Calculated properties

Crystal; Symmetry; Functional; Remark; Result; experiment
triclinic V2(PO4)3; P-1; r²SCAN+U; -; "∂E_g/∂p 17.5 meV/GPa; calculated band-gap deformation potential dE_g/d ln V -1.07 eV; calculated slope of the minimum direct gap vs. ln(V/V_0) -0.52 eV; logarithmic derivative of the magnetic moment with respect to volume 0.48; B 61.0 GPa"; -
tetragonal KGa3; I-4m2; r2SCAN; -; "∂E_g/∂p -26.4 meV/GPa; calculated band-gap deformation potential dE_g/d ln V 1.04 eV; calculated slope of the minimum direct gap vs. ln(V/V_0) 0.83 eV; B 39.3 GPa"; -
cubic BaSrAuBi; F-43m; r²SCAN+rVV10; -; "∂E_g/∂p -28.1 meV/GPa; calculated band-gap deformation potential dE_g/d ln V 1.06 eV; calculated slope of the minimum direct gap vs. ln(V/V_0) 0.81 eV; B 37.7 GPa"; -
monoclinic Y4MnS7; Cm; r2SCAN; -; "∂E_g/∂p -55.3 meV/GPa; calculated band-gap deformation potential dE_g/d ln V 4.26 eV; calculated slope of the minimum direct gap vs. ln(V/V_0) 4.16 eV; logarithmic derivative of the magnetic moment with respect to volume 0.11; B 77.1 GPa"; -
MgNiGeO4; Imma; r²SCAN+U; -; "∂E_g/∂p 20.6 meV/GPa; calculated band-gap deformation potential dE_g/d ln V -3.65 eV; calculated slope of the minimum direct gap vs. ln(V/V_0) -3.65 eV; logarithmic derivative of the magnetic moment with respect to volume 0.00; B 177 GPa"; -
triclinic C26H32Cl2N4NiO2; P-1; r²SCAN+rVV10; -; "∂E_g/∂p 9.2 meV/GPa; calculated band-gap deformation potential dE_g/d ln V -0.13 eV; calculated slope of the minimum direct gap vs. ln(V/V_0) 0.38 eV; B 14.4 GPa"; -
DyMn2O5; Pbam; r²SCAN+U; "4f levels left out; 4f moments left out"; "∂E_g/∂p 6.6 meV/GPa; calculated band-gap deformation potential dE_g/d ln V -1.13 eV; calculated slope of the minimum direct gap vs. ln(V/V_0) -1.05 eV; logarithmic derivative of the magnetic moment with respect to volume 0.29; B 172 GPa"; -
α-cristobalite-type beryllium fluoride; -; r2SCAN; -; "∂E_g/∂p 305 meV/GPa; calculated band-gap deformation potential dE_g/d ln V -2.92 eV; calculated slope of the minimum direct gap vs. ln(V/V_0) -2.92 eV; B 9.6 GPa"; BeF2 (amorphous): bulk modulus 19 GPa (adiabatic)